When Mo3CrN4 (space group P2/m, no. 10) (+2% (001) biaxial strain) is calculated with revPBE (remark: doubtful), the DOS near EF (about ±0.2 eV) is 0.539 states/eV per atom.
When wurtzite InSb (space group P63mc, no. 186) (shear strain of +1.5% between the [1-100] and [11-20] directions) is calculated with LDA, the strain energy Es is 0.429 meV per atom and the shear stress is 0.304 GPa.
We ran SevenNet-0 (machine-learned potential) on Ca2MoFeSi2 (space group P-4m2, no. 115) and found that its bulk modulus is 43 GPa.
When Ba2GaTaO6 (space group P4/mmm, no. 123) is calculated with PBEsol (remark: without LO-TO splitting), the highest Γ-point phonon frequency is 707 cm⁻¹.
We ran rev-vdW-DF2 on CdPb3Cu2O6 (space group P4mm, no. 99) and found that its DOS near EF (about ±0.4 eV) is 0.257 states/eV per atom and its degree of spin polarisation around EF is -3.18 %.
We ran PBE on Ba3ZrTi2O9 (space group P4mm, no. 99) and found that its electron effective mass is 0.64 mₑ.
Measurements on BaTiO3 (P4mm) find a band gap of 3.1 eV (single crystal). When BaTiO3 (space group C2221) is calculated with HSE06, the calculated bandgap energy is 3.62 eV.
We ran WC on an ultrathin sheet of TaMoSeTe3 and found that its DOS near EF (about ±0.2 eV) is 0.632 states/eV per atom.
When NbSiCSn (space group P3m1, no. 156) is calculated with r2SCAN, the DOS near EF (about ±0.2 eV) is 0.683 states/eV per atom.
When zincblende Sn0.5Ge0.5 is calculated with GFN1-xTB (tight binding) (remark: without LO-TO splitting), the highest Γ-point phonon frequency is 229 cm⁻¹.
When NbMo3N4 (space group P-6m2, no. 187) (-0.5% (0001) biaxial strain) is calculated with PBE, the strain perpendicular to the (0001) plane is 0.265 %.
We ran PET-OMAD-S (machine-learned potential) on Hf7V (space group P-6m2) (-2% biaxial strain in the (0001) plane) and found that its mean atomic volume is 20.2 Å^3/atom.
When ZrReS4 (space group P-6m2) (+1% biaxial strain in the (0001) plane, other dimensions held) is calculated with vdW-DF, the calculated bandgap energy is 0.00 eV.
When CoCu (space group Cm, no. 8) is calculated with PBE, the mean atomic volume is 11.5 Å^3/atom.
When La2ZnTiO6 (space group Fm-3m) is calculated with r2SCAN, the enthalpy of formation is -3.18 eV atom⁻¹.
When a sheet of SnGeBi4Te8 is calculated with PBEsol, the electron effective mass is 0.10 mₑ.